## substitutional Sb on the Ta site in amorphous Ta50Si20N30, site average
RPBE on r²SCAN geometries results
remark: not checked against measurements; a learned potential made the glass
substitution energy (against bulk Sb and bulk Ta): 2.84 eV

## interstitial O in the HfO2/Si(001) interface region, 0.7 Å into the Si from interface 1, the upper (001) face of Si against HfO2, bonded to 2 Si at charge 0, bonded to 1 Hf + 2 Si at charge -2
DFT-r2SCAN results
remark: one site in one model; not converged with the cell's size; the same calculation in HSE06 missed its lab check
effective correlation energy U (charge -1): -1.75 eV

## amorphous 10:1:1 indium-gallium-zinc oxide, O atom (bonded to 2 In, 1 Ga and 1 Zn; to 3 In and 1 Ga without the defect; 2.40 Å from the defect) at an O vacancy holding two H (charge +2; as one H on metal and a hydroxyl; the missing O was bonded to 2 Ga and 1 Zn; nearest metals Ga at 1.8 Å, Zn at 1.9 Å, Ga at 2.8 Å, Ga at 3.2 Å and In at 3.5 Å)
HSE06 on r²SCAN geometries results
remark: such values missed their lab check; a learned potential made the glass; the sign means little, as η is near 1
quadrupole coupling C_Q of ¹⁷O: 1.92 MHz

## amorphous 1:4:1 indium-gallium-zinc oxide, Ga atom (neighbours O at 1.81, 1.87, 1.93, 2.03 and 2.05 Å; nearest metal Ga at 2.88 Å; 2.51 Å from the defect) at interstitial H (charge +1; as a hydroxyl; nearest metals Ga at 2.5 Å, Ga at 2.5 Å, Ga at 2.8 Å, Ga at 2.8 Å and In at 3.0 Å)
HSE06 on r²SCAN geometries results
remark: such values missed their lab check; a learned potential made the glass
quadrupole coupling C_Q of ⁷¹Ga: -23.0 MHz
field-gradient asymmetry η: 0.01

## a-Al2O3 with a surface fluorine concentration of 7.2 at./nm², etch step HBr(g) → Br (on 1 Al) + H (on 1 O), with the surface's O-Al and O-Al parted (HBr splitting its H-Br bond, starting over Al and O), 1.11 nm² surface cell
transition-state theory on rev-vdW-DF2//r²SCAN+rVV10 results
remark: not checked against measurements; a lower path may exist; a surface atom is also pulled from its site; one patch of a glass that a learned potential made; the surface is metastable, as it has a lower form
log10 of the rate of crossing the barrier in s⁻¹ (from the gas at 1 Torr, per free site, 600 °C): 4.2
log10 of the rate constant of crossing the barrier in s⁻¹ (from the adsorbed state, 25 °C): 7.2
log10 of the rate constant of crossing the barrier in s⁻¹ (from the adsorbed state, 250 °C): 9.7
log10 of the rate constant of crossing the barrier in s⁻¹ (from the adsorbed state, 600 °C): 11.0

## Ni at the Σ13 (320)[001] symmetric tilt grain boundary in fcc Cu, substituting for Cu 2.7 Å from the boundary plane, one solute atom per 0.69 nm²
DFT-r2SCAN results
remark: this method missed its lab check
segregation energy from a substitutional site in bulk Cu (negative if bound): 0.04 eV

## monoclinic hafnium oxide [P21/c, monoclinic], tin substitutional on hafnium paired with an aluminum substitutional on hafnium, charge 0, spin 1/2, about C1 symmetry, nucleus: Hf with 7 O at 2.03 to 2.28 Å, 2.28 Å from the atom with the most spin
DFT-HSE06 results
remark: a lower, rearranged state exists; the isotropic part lacks core polarization
principal ¹⁷⁷Hf hyperfine value (smallest in size): -14.6 MHz
principal ¹⁷⁷Hf hyperfine value (middle in size): -15.1 MHz
principal ¹⁷⁷Hf hyperfine value (largest in size): -17.3 MHz

## diffusion of the interstitial B in bulk tetragonal MoSi2
DFT-r2SCAN results
remark: this method missed its lab check
migration barrier: 2.15 eV